Q: What does optB88-vdW//r2SCAN+rVV10 give for the reaction MoO2Cl2 → MoO2Cl* + Cl* at a full inhibitor layer of butanethiol (bound by BuSH → C4H9S* + H*; 5.1 per nm²), less one molecule per cell, on bare C54-TiSi2(001) (1.57 nm² cell) (remark: not checked against measurements; other bonds change too; the slab has a lower form)?
A: The reaction energy (from the separated reactants to the adsorbed products) is -2.23 eV.

Task: estimate the PBE0-D3(BJ)/SMD//B3LYP-D4 with no outer waters result for the displacement of H2O from [Fe(H2O)6]³⁺ by C2H8N2 to form [Fe(C2H9N2)(OH)(H2O)4]³⁺ in aqueous solution (ligand, in any protonation state: ethylenediamine) (remark: the same calculation in ωB97M-V/SMD missed its lab check; the method's mean absolute error on like measurements is 8.8 log units).
Answer: log10 of the binding constant at 25 °C 20.8

Q: What does r2SCAN+rVV10//rev-vdW-DF2 give for the reaction NH3* + F* → NH2* + HF* on the Al/Co-terminated CoAl(110) surface (remark: the same calculation in rev-vdW-DF2 missed its lab check; a lower minimum lies just before the saddle; the slab's lower magnetic state isn't used)?
A: The activation barrier from the separately adsorbed reactants is 1.32 eV.

Task: estimate the r2SCAN on r2SCAN+rVV10 geometries result for a C atom (bonded to 3 H and Ga; one of 3 alike) of intact adsorbed GaMe3 on HfO2 (amorphous, 6.7 surface OH per nm²) (at a coverage of 0.84/nm²) (remark: one small patch, and a learned potential made the glass).
Answer: Bader charge of C (ground state) -0.34 e, Bader charge of C (with the core hole, counting its charge) -1.19 e, adsorbate's gain of Bader electrons with the core hole (which overstates the charge transfer) 0.09 and range of the initial-state C 1s shifts over the like atoms (highest less lowest) 0.15 eV

Q: What does r2SCAN+rVV10 give for Pb_S point defect in suspended monolayer 2H-WS2 (remark: a lower bound, as the guest's own compounds aren't counted; not checked against measurements)?
A: The formation energy when neutral (W-rich, with Pb from fcc Pb) is 1.97 eV and the formation energy when neutral (S-rich, with Pb from fcc Pb) is 3.24 eV.

Q: What does optB88-vdW//rev-vdW-DF2 give for the bond scission of adsorbed CH2C(CH2)NH that gives CH2C(CH2)N* and H* on copper (111) (remark: not checked against measurements)?
A: The reaction energy (each species adsorbed separately) is 0.72 eV.

Q: What does PBEsol (partly with r2SCAN force constants) + T-matrix and Boltzmann transport give for Li incorporated on the Zn sublattice (Li_Zn) in ZnO (charge state -1, free-carrier scattering neglected, defect concentration 1 × 10²⁰ cm⁻³) (remark: the same calculation in r2SCAN missed its lab check on dopants that give free carriers; the defect's scattering is probably a little low)?
A: The mean phonon-defect scattering rate (1.5 THz) is 1.1 ns⁻¹, the mean phonon-defect scattering rate (2 THz) is 3.3 ns⁻¹, the mean phonon-defect scattering rate (3 THz) is 27 ns⁻¹ and the mean phonon-defect scattering rate (4 THz) is 45 ns⁻¹.

Task: estimate the HSE06 result for a near-interface C dangling bond backed by three Si, Al2O3 on 4H-SiC(0001) (1.0 Å from the Al2O3/4H-SiC(000-1) C-face interface (interface 2), on the 4H-SiC side) (remark: one site in one model; this method missed its lab check).
Answer: isotropic C-13 hyperfine coupling of the atom with the most spin (charge state 0) 88.6 MHz

Task: estimate the HSE06 on r2SCAN geometries result for an O atom (bonded to 4 In at 2.08 to 2.29 Å) in amorphous In-Ga-Zn oxide (In:Ga:Zn = 10:1:1) (defect-free, quenched sample 1) (remark: such values missed their lab check; a learned potential made the glass).
Answer: quadrupole coupling C_Q of ¹⁷O -2.27 MHz

Q: What does r2SCAN give for an O atom (neighbours Ga at 1.86 Å (which has 4 O), Ga at 1.91 Å (5 O), Ga at 1.98 Å (4 O); 2.23 Å from the defect) at an O vacancy holding one H (charge +1; as H on metal; the missing O was bonded to 3 Ga; nearest metals Ga at 1.8 Å, Ga at 2.0 Å, Ga at 2.3 Å, Zn at 3.2 Å and Ga at 3.3 Å) in non-crystalline Ga-Zn oxide of metal composition Ga:Zn = 2:1 (remark: such values missed their lab check; a learned potential made the glass)?
A: The quadrupole coupling C_Q of ¹⁷O is 5.79 MHz and the field-gradient asymmetry η is 0.52.

Task: estimate the CCSD(T)//ωB97X-D3(BJ) result for electron-attachment-induced dissociation of gaseous RhBr into Br⁻ and a neutral rhodium atom (remark: not checked against measurements; a ground state's spin is unsure; an atom's spin-orbit lowering may be too small).
Answer: thermochemical threshold energy at 0 K -0.23 eV

Q: What does RPBE on rescaled rev-vdW-DF2 geometries give for substitutional Sn on the Rh site 0.8 Å below the Si-terminated (011) surface of MnP-type RhSi (unit cell with b < a < c, Sn leaves the site during geometry optimization) (remark: the same calculation in rev-vdW-DF2 missed its lab check on pure metals; reference state: a whole plane shifted sideways, so it may depend on the slab's size)?
A: The segregation energy (from the like site 3.3 Å deep, negative if this site is favored) is -1.47 eV.

Q: What does PBE0-D3(BJ)//ωB97X-D3(BJ) give for the product complex of the gas-phase reaction Al(CH3)3 + SiCl(OSiH3)3 → Al(CH3)2Cl + Si(CH3)(OSiH3)3 (singlet; second reactant: a molecular model of a chloride; surface modeled: silica) (remark: not checked against measurements)?
A: The enthalpy at 298 K relative to the separated reactants is -162.5 kJ/mol.

Task: estimate the ωB97M-V/C-PCM//B3LYP-D4 with no outer waters and a literature proton hydration energy result for the aqueous equilibrium [Zn(C2H5O7P2)(H2O)4]⁻ ⇌ [Zn(C2H4O7P2)(H2O)3]²⁻ + H2O + H⁺ (ligand, in any protonation state: 1-hydroxyethane-1,1-diphosphonate) (remark: the same calculation in ωB97M-V/SMD missed its lab check).
Answer: pKa at 25 °C 12.9

Task: estimate the DD-r2SCAN result for a N-on-Ga antisite (N_Ga) in GaN (net magnetization 1 μB (q = +3), 0 μB (q = +2)) (remark: such barriers missed their lab check, and real ones can be far lower).
Answer: Marcus capture barrier (electron capture at charge +3) 1.99 eV, classical capture barrier from the configuration-coordinate curves (hole capture at charge +2) 0.00 eV and Marcus capture barrier (hole capture at charge +2) 0.00 eV

Task: estimate the LC-ωPBE-D3(BJ)/SMD//B3LYP-D4 result for the Si–C bond-breaking reaction between H2O and the organosilicate low-k model compound SiF3-CH3 in the aqueous phase (no further explicit waters, etchant at 1 mol/L, direct path with no adduct) (remark: this method missed its lab check).
Answer: Gibbs energy of the reactant complex relative to the separated reactants (25 °C) 14.1 kJ/mol, Gibbs energy of the transition state relative to the separated reactants (Si-O forms, Si-C breaks and H transfer, 25 °C) 192.5 kJ/mol and Gibbs energy of the product complex relative to the separated reactants (25 °C) -54.6 kJ/mol

Q: What does optB86b-vdW on r2SCAN geometries give for Co diffusing by the vacancy mechanism in W2C (space group No. 162) (occupying the W lattice site, associated with a missing W atom) (remark: the same calculation in r2SCAN missed its lab check; a lower path may be missing)?
A: The activation energy of diffusion at a fixed vacancy concentration is 2.37 eV.

Task: estimate the r2SCAN on r2SCAN+rVV10 geometries result for the adsorbed product of the step Ge-O-H* + HfCl4 → Ge-O-HfCl3* + HCl (earlier: GeCl4 binds at O-H and loses Cl as HCl, then H2O replaces the grafted group's Cl with OH, releasing HCl (three times)) on α-cristobalite SiO2(101) with 4.9 Q³ silanols/nm² (at a coverage of 0.61/nm²) (remark: the product may have lower forms).
Answer: shift of the vacuum level by the adsorbate (relative to the adsorbate-free surface) 0.54 eV

Task: estimate the DD-PBE0 on HSE06 geometries result for Mg on Si's site next to interstitial H in β-Si3N4 (space group P63/m) (charge 0, spin 1/2, about Cs symmetry, nucleus: Si with 4 N at 1.73 to 1.74 Å, 3.33 Å from the atom with the most spin, mean of 2 alike).
Answer: net spin on the atom (in its Voronoi cell) 0.000 electrons

Task: estimate the PBE0-D3(BJ) result for the gas-phase reaction AuMe3(PMe3) + NH3 → AuMe2(NH2)(PMe3) + CH4 (remark: not checked against measurements).
Answer: reaction enthalpy at 298 K -6.0 kJ/mol and reaction entropy at 298 K and 1 bar -1 J/(mol K)

Task: estimate the HSE06 result for an interstitial Ta atom (Ta_i) in HfZrO4 (space group No. 65) (remark: a lower state may be missing; an unsure finite-size correction; a charge may not be stable; this method missed its lab check on levels).
Answer: zero phonon line (hole capture at charge +4) 3.29 eV, relaxation energy (hole capture at charge +4) 1.11 eV, mean phonon energy (hole capture at charge +4) 73 meV, lower bound on the Huang Rhys factor (hole capture at charge +4) 15.2, classical barrier to nonradiative capture (hole capture at charge +4) 1.08 eV and emission peak if radiative (hole capture at charge +4) 2.18 eV

Q: What does r2SCAN give for titanium on a silicon site at an antiphase domain boundary lying on (110) in SiC (space group No. 216) (with an in-plane translation away from the ideal structure, q = 0)?
A: The distance from Ti to its nearest atom (on the site nearest the fault plane) is 1.997 Å, the distance from Ti to its nearest atom (far from the fault) is 1.999 Å and the relaxation volume (far from the fault) is 5.3 Å³.

Task: estimate the r2SCAN result for the (311) TB in β-Ga2O3 (remark: a lower structure may exist).
Answer: shortest Ga-Ga distance 2.91 Å, shortest Ga-O distance 1.80 Å and shortest O-O distance 2.49 Å

Task: estimate the r2SCAN+rVV10//rev-vdW-DF2 result for the reaction cyclo[CCHCHCHCH]* → cyclo[CCCHCHCH]* + H* on Mo/Si-terminated tetragonal MoSi2(110) (remark: not checked against measurements).
Answer: reaction energy (each species adsorbed separately) -0.64 eV

Q: What does RPBE give for near-interface V_O, SiO2 on Si-strained Si0.75Ge0.25(001) (2.0 Å into the amorphous SiO2 from interface 1, total charge 0, reaction: Si-Si + H2O → Si-OH + H-Si) (remark: one path at one site in one model; not checked against measurements)?
A: The forward barrier is 1.13 eV, the reverse barrier is 1.86 eV and the reaction energy (final less initial state) is -0.73 eV.

Task: estimate the r2SCAN result for a Ga atom (with a share of the trapped electrons; neighbours O at 1.89, 1.90 and 1.96 Å; nearest metal Ga at 2.49 Å; 2.37 Å from the defect) at interstitial H (charge -1; as a hydroxyl; nearest metals Zn at 2.3 Å, Ga at 2.4 Å, Ga at 2.4 Å, In at 2.8 Å and In at 3.2 Å) in amorphous mixed oxide of indium, gallium and zinc in the atomic proportions 1:3:2 (remark: a learned potential made the glass; metals trap two of the electrons, and in HSE06 such forms are almost never as stable as charge +1; includes a lasting rearrangement of the glass).
Answer: gain of s electrons in the atom's sphere (relative to the same atom without the defect) 0.09

Task: estimate the r2SCAN result for a free-standing 0.71 nm thick (0001) film of WC (space group P-6m2) (5 atomic layers, both faces W-terminated, 300 K, current along [11-20]) (remark: not checked against measurements).
Answer: ballistic conductance per width 4.74 G₀/nm, ballistic conductance per cross-sectional area 0.517 ×10¹⁵ S/m², ratio to the bulk's ballistic conductance per area 1.96 and ratio to the bulk's conductivity (at the same constant relaxation time) 1.75

Q: What does r2SCAN give for Mg interstitial in a-Ta2O5 (charge: +2, configurational average over supercells) (remark: a learned potential made the glass)?
A: The Bader charge of Mg (at the start of migration) is 1.78 e, the net spin moment (at the start of migration) is 0 μB, the distance from Mg to its nearest atom (at the start of migration) is 1.99 Å and the strain energy of the glass (at the start of migration) is 1.93 eV.

Task: estimate the HSE06 on r2SCAN geometries result for a Zn atom (bonded to 4 O; 2.78 Å from the defect) (the higher in coupling of 2 such) at interstitial H (charge +1; as a hydroxyl; nearest metals Zn at 2.5 Å, In at 2.5 Å, Zn at 2.8 Å, In at 2.8 Å and Zn at 2.8 Å) in amorphous mixed oxide of indium, gallium and zinc in the atomic proportions 1:3:6 (remark: such values missed their lab check; a learned potential made the glass).
Answer: quadrupole coupling C_Q of ⁶⁷Zn 38.7 MHz

Task: estimate the rev-vdW-DF2//r2SCAN+rVV10 result for the reaction Al(PMe3)* + 3 F* → Al vacancy + AlF3(PMe3)(g) at a top Al atom (originally bonded to 5 F) on amorphous AlF3 (1.39 nm² slab cell) (remark: not checked against measurements; a state may be metastable; one site of one small amorphous model).
Answer: desorption energy of the etch product 3.26 eV

Task: estimate the LAK + Landauer transport result for Si substituting for Al at the Σ7 (321)[-111] symmetric tilt grain boundary in CsCl-type RuAl (1.0 solute atoms per nm²) (remark: the same calculation in r2SCAN missed its lab check on pure metals' clean boundaries; may not be converged).
Answer: specific resistance added to the clean boundary's -0.030 fΩ m², specific resistance 1.15 fΩ m², mean electron reflection probability 61.0 % and Landauer conductance per area 0.5314 ×10¹⁵ S/m²

Task: estimate the scalar-relativistic r2SCAN result for an isolated pair of neutral Pd and Ir atoms (lowest electronic state found, the interaction energy over the bare nuclei's repulsion) (remark: not checked against measurements; lacks spin-orbit coupling, which matters here).
Answer: screening function (1.8 Å apart) 8.89e-05, screening function (2 Å apart) -4.61e-05 and screening function (2.2 Å apart) -0.000108